Compound  Space group  System  Theory  Remark  Result  lab value
amorphous SiO2 with 4.1 OH per nm²  -  surface O atom (bonded to H and Si, and to Mo of the adsorbate; donating an H bond to O; 0.9 Å below the adsorbate-free surface's top heavy atom) beside reacted Mo(NMe2)4 (turned into C8H25MoN4 (with H from the slab, on O)), coverage 0.69 per nm²  r²SCAN on r²SCAN+rVV10 geometries  one small patch, and a learned potential made the glass; the surface is metastable, as it has a lower form; other products may be lower  ground-state q_Bader(O) -1.50 e; Bader charge of O with the core hole (hole charge included) -0.92 e  -
hydroxylated β-Ga2O3(010), with 5.8 terminal OH and 5.8 bridging OH per nm²  -  etch step HBr(g) → Br (on 1 Ga) + H (on 1 OH) (HBr splitting its H-Br bond, starting over Ga and O), 1.37 nm² cell  r²SCAN+rVV10  charges from the smooth valence density  Σq_Bader (gas-derived atoms, products adsorbed) 0.07 e  -
Ba(Hf) substitutional point defect at the 180° domain wall with (010) wall plane in FE orthorhombic Pca2_1 Hf0.5Zr0.5O2  -  Pbca-like DW, reversed tetragonal mode, in-register polar layers, c-layered cations, q = -2, defect at nonpolar parent position (0, 0, 0), ADW = 53 Å² per defect, DW motion via the through-cation-plane O path  PBEsol on r²SCAN+rVV10 geometries  not checked against measurements; uncorrected for its images' field, which can attract the wall  Ea for the wall step through the defect, easier direction 0.600 eV; domain-wall step barrier through the defect, harder direction 0.736 eV; overall energy barrier for the domain wall to pass the defect, easier direction 0.887 eV; largest overall uphill energy for the domain wall to get past the defect, harder of the two directions 1.027 eV  -
amorphous InGaZnO4  -  Zn atom (bonded to 4 O; 3.51 Å from the defect) at an O vacancy (charge +2; the missing O was bonded to 1 Ga and 2 Zn; nearest metals Zn at 2.2 Å, Ga at 2.5 Å, Zn at 2.8 Å, Ga at 3.1 Å and Ga at 3.5 Å)  DFT-r2SCAN  such values missed their lab check; a learned potential made the glass  ⁶⁷Zn quadrupolar coupling constant C_Q 22.5 MHz; electric-field-gradient (EFG) asymmetry η 0.59  -
CaZn5  P6/mmm  -  RPBE  -  lattice constant a 5.4814 Å; c-axis lattice parameter 4.2957 Å  a = 5.371 Å (D2d)
aqueous Si(CH3)-O at a corner of the cage Si4O6, whose other corners bear H  -  prior to attack on the bond marked by the dash  B3LYP-D4/C-PCM  -  silicon–oxygen separation along the bond to the leaving group 1.669 Å  -
amorphous oxide of In and Ga in the atomic ratio 1:1  -  Ga atom (bonded to 5 O; 3.93 Å from the defect) at interstitial H (charge -1; as a hydroxyl; nearest metals Ga at 2.4 Å, In at 2.6 Å, In at 2.7 Å, Ga at 2.8 Å and Ga at 2.9 Å)  DFT-r2SCAN  such values missed their lab check; a learned potential made the glass; the structure isn't a minimum in HSE06; metals trap two of the electrons, and in HSE06 such forms are almost never as stable as charge +1; includes a lasting rearrangement of the glass  ⁷¹Ga quadrupole coupling constant (C_Q) -11.3 MHz; electric-field-gradient (EFG) asymmetry η 0.88  -
the first intermediate in the aqueous cleavage of the Ti-O bond of TiF3-OTi(OH)3 (a cluster model of TiO2) by HCl  -  3 further explicit waters, etchant at 1 mol/L, its parts already together, a path on which the metal first binds the new group; at this point: with the bond whole and a new group other than water on the metal  B3LYP-D4/C-PCM  -  titanium–oxygen separation along the bond to the leaving group 1.759 Å; Ti-Cl bond length (entering group) 2.454 Å; angle of the new bond relative to the bond to the leaving group 93 °  -
4H-silicon carbide  P6_3mc  P atom occupying a C lattice site, 4H structure, k site of the C sublattice, defect charge +1, 1e20 defects per cm³, phonon-carrier scattering excluded, isotropic average  HSE06 (partly with r²SCAN force constants) + T-matrix and Boltzmann transport  the same calculation in r2SCAN missed its lab check on dopants that give free carriers; the defect's scattering is probably a little low  κ_lat(200 K) 588 W/(m K); κ_lat(400 K) 211 W/(m K); κ_lat(600 K) 133 W/(m K)  -
W  Im-3m  Pb on W's site at the top of the slip by 1/2[1-11] on (110)  DFT-r2SCAN  -  Bader charge of Pb at the site nearest the fault plane -0.28 e; distance between lead and its closest atom, for Pb on the site nearest the fault plane 2.806 Å; net atomic charge of Pb from Bader analysis, far from the fault -0.26 e; nearest-neighbor distance of Pb far from the fault 2.824 Å; ΔV_rel at a site remote from the fault plane 5.8 Å^3  -
Ge(001)–HfO2 interface  -  Ge atom (bonded to 1 H at 1.54 Å, 1 O at 1.80 Å and 2 Ge at 2.41 to 2.42 Å; 0.7 Å into the Ge from the interface) in a stack  DFT-HSE06  one small model of the interface  IAO atomic charge of germanium in the electronic ground state 0.58 e  -
GeF4 adsorbed on bare Cu(111)  -  coverage 1.14 per nm², reacted: split into GeF3 (on Cu) and F (on Cu), 1 Ge-F bond opened  r²SCAN+rVV10  this method missed its lab check; other products may be lower  reactive adsorption energy from the gas (negative if exothermic) -1.39 eV  -
HBr_ads → Br_ads + H_ads on the (111) surface of molybdenum  -  -  optB88-vdW//rev-vdW-DF2  the same calculation in rev-vdW-DF2 missed its lab check; the saddle is mainly another motion than the bond's breaking  forward activation barrier from the adsorbed reactant 0.05 eV; transition-state energy relative to the gas-phase reactant -0.43 eV  -
gas-phase reaction H2O + SiF(OSiH3)3 → HF + Si(OH)(OSiH3)3  -  second reactant: a molecular model of a fluoride; surface modeled: silica  transition-state theory with Eckart tunneling on CCSD(T)//ωB97X-D3(BJ)  not checked against measurements  log₁₀ of the rate coefficient in cm³ molecule⁻¹ s⁻¹ at 100 °C in the high-pressure limit -31.0; log₁₀ of the rate coefficient in cm³ molecule⁻¹ s⁻¹ at 200 °C in the high-pressure limit -27.4; log₁₀ of the rate coefficient in cm³ molecule⁻¹ s⁻¹ at 300 °C in the high-pressure limit -25.0; log₁₀ of the rate coefficient in cm³ molecule⁻¹ s⁻¹ at 400 °C in the high-pressure limit -23.3  -
boron nitride  F-43m  Si_B at the ISF on the (111) plane, charge state +1  PBEsol on r²SCAN geometries  not checked against measurements  dopant segregation energy at the site closest to the fault plane, taken from the side of the polar fault with the lower dopant energy, negative values meaning segregation is favored -0.160 eV  -
amorphous oxide of In and Zn in the atomic ratio 1:3  -  O atom (bonded to 1 In and 3 Zn; 3.88 Å from the defect) at an O vacancy holding two H (charge +2; as one H on metal and a hydroxyl; the missing O was bonded to 3 In and 1 Zn; nearest metals Zn at 2.1 Å, In at 2.1 Å, In at 2.2 Å, In at 2.7 Å and Zn at 2.8 Å)  DFT-r2SCAN  such values missed their lab check; a learned potential made the glass  ¹⁷O quadrupolar coupling constant C_Q -2.89 MHz; electric-field-gradient (EFG) asymmetry η 0.76  -
the rock-salt TiN(001) / L12 Al3Sc(111) junction  -  listed from the bottom up, matched at 10:3 surface cells, strained by up to 1.8%, close-packed rows parallel  DFT-r2SCAN  an idealized interface  net Bader charge of the lower TiN layer normalised by area -1.1 e/nm²; net Bader charge per area of the upper Al3Sc 1.1 e/nm²  -
H-covered Ge(001)-2×1  -  reaction H* + H* → H2(g) (recombinative desorption; both atoms leave one Ge atom) with both atoms from the first of two neighbouring top atoms that aren't dimerised (GeH-H and GeH-H), 2.56 nm² cell  rev-vdW-DF2//r²SCAN+rVV10  not checked against measurements; includes a rearrangement after desorption  desorption energy of the gaseous product -0.16 eV  -
Si–N bond-breaking reaction of Si(NH2)2(OH)-NHSiH3 (a cluster representing silicon nitride) with F⁻ and NH4⁺ in water  -  reactants plus 3 explicit H2O, preformed etchant complex conc. 1 M, associative mechanism  LC-ωPBE-D3(BJ)/SMD//B3LYP-D4  this method missed its lab check; probably overstates the barrier, as another protonated group would leave first; ωB97M-V's Si-N barriers are far below those from measured etch rates  effective activation Gibbs energy at 25 °C (maximum rise above the lowest preceding minimum, reactants included) 49.2 kJ/mol; log10(k_Eyring/s⁻¹) per bond at 25 °C with 1 mol/L pre-associated etchant 4.2  -
isolated Al adatom on free-standing 1H-phase monolayer MoS2 with one S vacancy in the top surface, strained biaxially by +4% (tensile)  -  adsorption site on approach from below  r²SCAN+rVV10  -  Bader partial charge of aluminum 1.01 e; m_Hirshfeld(Al) 0.01 μ_B; total spin moment of the cell 1 μ_B; closest Al–S distance 2.54 Å; closest Al–Mo distance 3.16 Å  -
ordinary Si–Si bond with additional S in the vicinity of the interface of SiO2 with (001) silicon (model 2)  -  located in Si, interface 1 at a distance of 1.9 Å  DFT-r2SCAN  one site in one model; one charge is only metastable; the passivant doesn't stay bonded at the defect; the defect moves or rebonds away from this site; the same calculation in HSE06 missed its lab check  defect level (+2/0) above EV of silicon -0.64 eV; defect level (+1/0) above EV of silicon -0.88 eV  -
an isolated pair of neutral Pd and Te atoms  -  lowest electronic state found, head-on collision, by centre-of-mass energy  scalar-relativistic PBE0  not checked against measurements  distance of closest approach at 1000 eV 0.718 Å; distance of closest approach at 3000 eV 0.519 Å  -
otherwise H-saturated Si(110) surface  -  band of the Si-P stretch of PH2 bonded to Si (mixed with the motion of the slab's own bonds; one mode per cell) at the reacting site after the step PH3(g) → PH2* + H* (at two bonded surface atoms (bare Si and bare Si)), cell covering 1.3 square nanometres  rev-vdW-DF2  the product may have lower forms  mean length of the bonds involved in the stretch 2.293 Å  -
solid In(hfac)(Me)2  -  crystalline molecular solid, I41/a, 8 formula units per primitive unit cell, crystallographic disorder removed in the model  r²SCAN+rVV10//rev-vdW-DF2  the same calculation in rev-vdW-DF2 missed its lab check on differences between like compounds; the volume may be wrong, to judge by measurements; a free molecule has an imaginary mode  sublimation energy excluding zero-point and thermal contributions 107.8 kJ/mol; ΔH_sub(298 K) 101.4 kJ/mol  -
hafnium silicate  I4_1/amd  missing Si atom, spin magnetic moments of 1 and 0 μB in charge states -3 and -4, respectively, metastable in charge state -3  DD-r²SCAN  one charge is never the lowest (negative U); an unsure charge correction; the carrier changes its orbital on the way; such barriers missed their lab check, and real ones can be far lower  hole capture barrier from Marcus theory (initial charge state -4) 0.64 eV  -
dissociation of adsorbed RuH2(PF3)3 into adsorbed RuH2(PF3)2 and PF3 on the Al-terminated RuAl(100) surface  -  -  optB88-vdW//rev-vdW-DF2  this method puts whole depositions too far uphill; an adsorbate has partly split  reaction energy for separately adsorbed reactants and products -2.57 eV  -
dissociation of adsorbed HCOOH into adsorbed CHOH and O on Ru(0001)  -  -  harmonic transition-state theory on r²SCAN+rVV10//rev-vdW-DF2  the same calculation in rev-vdW-DF2 missed its lab check on barriers  log10 of the forward rate constant in s⁻¹ at 200 °C 6.4; log10 of the forward rate constant in s⁻¹ at 300 °C 7.3; log10 of the forward rate constant in s⁻¹ at 400 °C 8.0; log10 of the reverse rate coefficient in s⁻¹ per surface site at 300 °C, for unit coverages of the reacting species 1.5; log10 of the reactive sticking coefficient at 300 °C -0.6  -
gallium silicate model compound Si(OH)3-OGa(OH)2(H2O) undergoing Si–O rupture through acidic hydrolysis with H3O⁺ in aqueous medium  -  1 M etchant, 3 more waters treated explicitly, associative channel  r²SCAN-D4/SMD//B3LYP-D4  this method missed its lab check; the change with temperature is unreliable; the metal has fewer neighbors than in many solids, so may react far more easily than its film; the metal may hold too few waters; forms with a further bridge, which can be much lower, were left out  log10 k (Eyring, per bond, k in s⁻¹, 80 °C, 1 M etchant) 3.4; log10 k (Eyring, per bond, k in s⁻¹, 160 °C, 1 M etchant) 3.7  -
graphitic-like hexagonal GaN (planarity enforced) with all-Sc cation columns along c making up 16.7% of the cation sites  -  variable-cell relaxation to zero stress, Ga40Sc8N48 supercell  DFT (LDA)  not checked against measurements  energy relative to the wurtzite-type (B4) structure 330.9 meV per formula unit  -
TaF* + NH3* formation from Ta(NH3)F* on the (10-11) plane of ε-TaN with a terminating N layer  -  -  RPBE//rev-vdW-DF2  this method puts whole depositions too far uphill  reaction energy for separately adsorbed reactants and products -0.38 eV  -
fluorine substituting for oxygen in amorphous indium gallium oxide with In:Ga = 2:1  -  O site originally coordinated by four In atoms at 2.12, 2.15, 2.24 and 2.26 Å  DD-PBE0  a learned potential made the glass; not checked against measurements; one site in one model  reaction energy for filling the oxygen vacancy with ½F2 (charge state 0 → +1, Fermi level at the CBM, negative if favorable) -4.38 eV; reaction energy for filling the oxygen vacancy with ½F2 (charge state +2 → +1, Fermi level at the CBM, negative if favorable) -4.87 eV  -
isolated system of one neutral helium atom and one neutral zinc atom  -  lowest state found, E(AB) − E(A) − E(B)  scalar-relativistic MP2  not checked against measurements  potential energy of interaction with the atoms 2 Å apart 0.674 eV; potential energy of interaction with the atoms 2.2 Å apart 0.399 eV; potential energy of interaction with the atoms 2.4 Å apart 0.230 eV; potential energy of interaction with the atoms 2.6 Å apart 0.128 eV; potential energy of interaction with the atoms 2.8 Å apart 0.069 eV; potential energy of interaction with the atoms 3 Å apart 0.035 eV  -